Computed values

Within dielectric-dependent PBE0, a-HfSrO3 on InGaP2 (remark: a learned potential made the glass; this method failed its lab check) is found to have a calculated insulator gap of 5.640 eV. Within r²SCAN+rVV10 with HSE06 band edges, I4/mcm CuAl2(110) on a P-3m1 SrZn2As2(0001) substrate (remark: this method failed a lab check: a barrier's change between two metals on one substrate) is found to have an electron barrier of 0.76 eV and a hole barrier of 0.33 eV. Within r²SCAN+rVV10, Ce(001) on top of β-YF3-type YF3(001) (remark: this method failed a lab check: a work of adhesion's change between two substrates) is found to have a work of separation of 1.05 J/m², a work of adhesion (at most twice the metal's surface energy) of 1.05 J/m² and a contact angle of 106 degrees. Within r²SCAN with HSE06 band edges, MgEr on Si(110) (remark: this method failed its lab check; 4f levels left out) is found to have an electron barrier of 0.42 eV and a hole barrier of 0.70 eV. Within r²SCAN+rVV10 with HSE06 band edges, the P-4m2 AlGaAs2(100) [zincblende (110)]/Pnma Sr3SiO(100) interface is found to have a valence offset (film less substrate) of -1.32 eV and a conduction offset (film less substrate) of -0.25 eV. Fm-3m SrS(100) on P63mc CdSe(10-10) was studied in r²SCAN+rVV10, where its work of separation equals 0.46 J/m², its shortest distance across equals 2.64 Å and its interface dipole equals -1.86 eV. Within r²SCAN+rVV10 with HSE06 band edges, Pbcn FeAl3Si2(001) on P4/nmm BaHfN2(001) (remark: this method failed a lab check: a barrier's change between two metals on one substrate) is found to have an electron barrier of 0.10 eV and a hole barrier of 2.04 eV. P4/mmm MnIr(110) on a C2/c GdNbO4(010) substrate was studied in r²SCAN+rVV10 with HSE06 band edges (remark: this method failed a lab check: a barrier's change between two metals on one substrate; 4f levels left out), where its electron barrier equals 0.84 eV and its hole barrier equals 4.34 eV. Within HSE06 with spin–orbit coupling, the Zn0.125Cd0.5Mg0.375S0.4375Se0.5625/Hg0.125Zn0.3125Mg0.5625S0.125Se0.875 heterojunction on InP(001) is found to have an electron barrier from the first layer into the second of 0.185 eV, a hole barrier from the first layer into the second of -0.194 eV, a calculated first layer's gap of 2.431 eV and a calculated second layer's gap of 2.421 eV. Pmc21 AlGaN2(100) [wurtzite (11-20)] on P2/c GdTaO4(001) was studied in r²SCAN+rVV10, where its work of separation equals 3.13 J/m², its shortest distance across equals 1.78 Å and its interface dipole equals -0.58 eV. Co(0001) on MoO2(100) (tugarinovite structure) was studied in r²SCAN+rVV10, where its spacing equals 1.66 Å. the In0.5Al0.5As0.3125P0.6875/Al0.1875Ga0.8125As0.625P0.375 heterojunction on GaAs(001) was studied in HSE06 with spin–orbit coupling, where its electron barrier from the first layer into the second equals 0.085 eV, its hole barrier from the first layer into the second equals -0.311 eV, its calculated first layer's gap equals 2.046 eV and its calculated second layer's gap equals 1.820 eV. Within r²SCAN+rVV10, Cmcm TiSi2(021) on P63/mcm Hf5Ge3(10-10) is found to have a work of separation of 3.59 J/m², a shortest distance across of 2.51 Å and a contact potential of 1.24 eV. the Y2C/diamond(111) metal-semiconductor junction was studied in r²SCAN with HSE06 band edges (remark: this method failed its lab check), where its electron barrier equals 3.83 eV and its hole barrier equals 1.46 eV. Fddd TiGe2(111) on 6H SiC(10-10) was studied in r²SCAN+rVV10, where its shortest distance across equals 1.98 Å. Within r2SCAN, a crystalline Ru3Ni electrode on a-HfO2, with 2 O/nm² at the interface (remark: a learned potential made the glass; this method failed its lab check) is found to have an effective work function of 4.803 eV. Within r²SCAN+rVV10, P-4m2 InGaSb2(100) [zincblende (110)] on I-42d ZnSnSb2(110) is found to have a work of separation of 1.27 J/m², a shortest distance across of 2.60 Å and an interface dipole of -0.02 eV. the YGa6/InAlAs2(001) metal-semiconductor junction was studied in r²SCAN with HSE06 band edges (remark: this method failed its lab check), where its electron barrier equals 0.11 eV and its hole barrier equals 1.25 eV. Within r²SCAN+rVV10 with HSE06 band edges, Cmcm Nb2B3(010) on F-43m AlP(110) (remark: this method failed a lab check: a barrier's change between two metals on one substrate) is found to have an electron barrier of 1.01 eV and a hole barrier of 1.26 eV. Pt on β-Ga2O3(010) was studied in r²SCAN with HSE06 band edges (remark: this method failed its lab check), where its electron barrier equals 1.57 eV and its hole barrier equals 2.62 eV. As measured, Pt on Ga2O3 (β) has a Schottky barrier for electrons of 1.58 eV (single crystal, (010) face, 300 K, internal photoemission). the PbHfO3/LaScO3 heterojunction on BaHf0.75Ti0.25O3(001) was studied in a dielectric-dependent hybrid with spin–orbit coupling, where its hole barrier from the first layer into the second equals 0.739 eV, its calculated first layer's gap equals 3.322 eV and its calculated second layer's gap equals 6.042 eV. R32 Ni3Se2(01-12) on P63/mmc BaAgP(10-10) was studied in r²SCAN+rVV10, where its shortest distance across equals 2.20 Å and its interface dipole equals 1.32 eV. Within HSE06, I-42d ZnGeAs2(110) on Fd-3m Si(110) (remark: not checked against measurements) is found to have a valence offset (film less substrate) of 0.13 eV and a conduction offset (film less substrate) of 0.04 eV. Within r²SCAN+rVV10, Pca21 ZrO2(100) on Pnma NiSi(001) (remark: carriers leaked into the film; this method missed its lab check) is found to have an electronic permittivity of the film along the normal of 4.91.